{"compound": "Mn2GeCl6", "space_group": "C2/m", "system": "spins up-down-up-down", "method": "CAM-B3LYP", "maximum spin magnetic moment on a single atom [Bohr magnetons]": 4.537, "ΔE vs. the calculation with initially parallel spins [meV per Mn atom]": -2.413}
{"compound": "rhombohedral nickel titanium oxide", "space_group": "R-3", "system": "ordered, space group R-3, 62% unlike pairs", "method": "r²SCAN", "remark": "not the ground state", "maximum spin magnetic moment on a single atom [Bohr magnetons]": 1.636, "total energy minus that of the R-3 configuration in which 25% of pairs are unlike [meV atom⁻¹]": 70.07, "experiment": "NiTiO3 (ilmenite, R-3): ordered moment 2.25 μB (for Ni)"}
{"compound": "trigonal sodium hexafluoroiridate(IV)", "space_group": "P-31m", "system": "under 2.5 GPa", "method": "r²SCAN", "maximum spin magnetic moment on a single atom [Bohr magnetons]": 0.601}
{"compound": "MgCdCoAs2O8", "space_group": "P1", "system": "+1.6% biaxial strain in the (001) plane, other dimensions held", "method": "AM05", "maximum spin magnetic moment on a single atom [Bohr magnetons]": 2.591}
{"compound": "rhombohedral CaMnCl6", "space_group": "R-3", "method": "SCAN+rVV10", "maximum spin magnetic moment on a single atom [Bohr magnetons]": 2.897}
{"compound": "rhombohedral VPt2Al4", "space_group": "R-3m", "system": "uniaxially strained by +3% along [1-100]", "method": "HSE", "remark": "not the ground state; doubtful: the result may have an error that comes from the set-up or the analysis", "maximum spin magnetic moment on a single atom [Bohr magnetons]": 2.481}
{"compound": "hexagonal silver ferrite", "space_group": "P63/mmc", "system": "udud magnetic order", "method": "r²SCAN-L", "maximum spin magnetic moment on a single atom [Bohr magnetons]": 0.964, "relative energy ΔE (FM start = 0) [meV per Fe atom]": 18.00}
{"compound": "trigonal Bi3RuSc2O9", "space_group": "P-3m1", "method": "HSE", "maximum spin magnetic moment on a single atom [Bohr magnetons]": 1.238}
{"compound": "monoclinic C16H28CuN2O2", "space_group": "C2/c", "method": "rVV10", "maximum spin magnetic moment on a single atom [Bohr magnetons]": 0.538}
{"compound": "monoclinic C8H32B6CrO2", "space_group": "P21/c", "system": "under 1.5 GPa", "method": "r²SCAN+SOC", "remark": "not the ground state; doubtful: the cells may be in different spin or electronic states, so their differences needn't come from the stated change", "maximum spin magnetic moment on a single atom [Bohr magnetons]": 3.579, "largest orbital moment magnitude on any atom [Bohr magnetons]": 0.017}
{"compound": "monoclinic TiTaO4", "space_group": "C2/m", "method": "r²SCAN", "maximum spin magnetic moment on a single atom [Bohr magnetons]": 0.785}
{"compound": "tetragonal Rb2VCl2Br4", "space_group": "I4/mmm", "system": "collinear up-up-down state", "method": "HSE", "maximum spin magnetic moment on a single atom [Bohr magnetons]": 1.049}